formula	system	functional	remark	result
a-SiO2 with a surface OH coverage of 4.1 per nm²	reaction O-H* + RuO4 → O-RuO3(OH)* at a full inhibitor layer of butyl(dimethylamino)dimethylsilane (bound by SiMe2(nBu)(NMe2) + H* → SiC6H15* + C2H7N; 2.1 per nm²), less one molecule per cell,, A = 1.45 nm², P = 10 Pa	transition-state theory on rev-vdW-DF2//r2SCAN+rVV10	not checked against measurements; one patch of a glass that a learned potential made; the product can fall back, so it assumes a further step that takes 1 s; the slab has a lower form; with estimated vibrations	log10 of the net rate per site in s⁻¹, ignoring competing reactions (150 °C) -23.8; log10 of the net rate per site in s⁻¹, ignoring competing reactions (250 °C) -21.6; log10 of the net rate per site in s⁻¹, ignoring competing reactions (350 °C) -20.1
amorphous Si3N4 film surface with NH2 and NH site densities of 4.3 and 4.3 nm⁻², respectively	reaction [C2F3O2]* + Hf(NMe2)4 → NMe2* + [C2F3O2]Hf(NMe2)3 (Hf(NMe2)4 = tetrakis(dimethylamido)hafnium) at a full inhibitor layer of CF3COOH (bound by CF3COOH + NH2* → C2O2F3* + NH3; 3.4 per nm²), less one molecule per cell,, A = 1.16 nm², P = 10 Pa	transition-state theory on ωB97M-V//r2SCAN+rVV10	not checked against measurements; an unconfirmed saddle; its edge-sharing tetrahedra may be unusually reactive; one patch of a glass that a learned potential made; the slab has a lower form; with estimated vibrations	log10 of the net rate per site in s⁻¹, ignoring competing reactions (150 °C) -21.3; log10 of the net rate per site in s⁻¹, ignoring competing reactions (250 °C) -18.4; log10 of the net rate per site in s⁻¹, ignoring competing reactions (350 °C) -16.3
W (110), bare	reaction MoCl5 → MoCl4* + Cl* at a full inhibitor layer of butyltrihydroxysilane (bound by Si(nBu)(OH)3 → SiC4H11O3* + ½ H2; 5.4 per nm²), A = 1.48 nm², P = 10 Pa	transition-state theory on optB88-vdW//r2SCAN+rVV10	not checked against measurements; each molecule is taken to wait as the bound ion; from a constrained structure, not a true saddle; the adsorbed precursor is ionized, so this holds only at about one per cell; the final products' energy is unknown; the inhibitors move aside, over an unknown barrier; with estimated vibrations	log10 of the net rate per site in s⁻¹, ignoring competing reactions (250 °C) -44.8; log10 of the net rate per site in s⁻¹, ignoring competing reactions (400 °C) -32.7; log10 of the net rate per site in s⁻¹, ignoring competing reactions (550 °C) -26.9
amorphous HfO2 with 6.7 OH per nm²	reaction O-H* + MoCl5 → O-MoCl4* + HCl at a full inhibitor layer of butylphosphonic acid (bound by BuPO3H2 + OH* → PC4H10O3* + H2O; 3.3 per nm²), less one molecule per cell,, 1.19 nm² cell, gas at 10 Pa	transition-state theory on optB88-vdW//r2SCAN+rVV10	not checked against measurements; a product has no bond to the surface, and might desorb; from a constrained structure, not a true saddle; one patch of a glass that a learned potential made; the separated products may be too high; with estimated vibrations	log10 of the net rate per site in s⁻¹, ignoring competing reactions (250 °C) 4.1; log10 of the net rate per site in s⁻¹, ignoring competing reactions (400 °C) 4.0; log10 of the net rate per site in s⁻¹, ignoring competing reactions (550 °C) 3.3
Ru (0001), bare	reaction HfCp(NMe2)3 → C11H22HfN3* + H* (by C-H scission; HfCp(NMe2)3 = (cyclopentadienyl)tris(dimethylamido)hafnium) at a full inhibitor layer of 3-hexyne (bound by hexyne → C6H9* + ½ H2; 3.2 per nm²), less one molecule per cell,, A = 1.57 nm², P = 10 Pa	transition-state theory on r2SCAN+rVV10	not checked against measurements; assumes that the H is carried off; with estimated vibrations	log10 of the net rate per site in s⁻¹, ignoring competing reactions (150 °C) -8.3; log10 of the net rate per site in s⁻¹, ignoring competing reactions (250 °C) -8.0; log10 of the net rate per site in s⁻¹, ignoring competing reactions (350 °C) -7.8
a-Al2O3 with a surface OH coverage of 7.2 per nm²	reaction [C11H19O2]* + Mo(CO)6 → [C11H19O2]Mo(CO)5* + CO at a full inhibitor layer of 2,2,6,6-tetramethyl-3,5-heptanedione (enol) (bound by Hthd + OH* → C11H19O2* + H2O; 1.8 per nm²), less one molecule per cell,, A = 1.11 nm², P = 10 Pa	transition-state theory on ωB97M-V//r2SCAN+rVV10	not checked against measurements; one patch of a glass that a learned potential made; the slab has a lower form; with estimated vibrations	log10 of the net rate per site in s⁻¹, ignoring competing reactions (150 °C) -14.7; log10 of the net rate per site in s⁻¹, ignoring competing reactions (250 °C) -12.1; log10 of the net rate per site in s⁻¹, ignoring competing reactions (350 °C) -10.2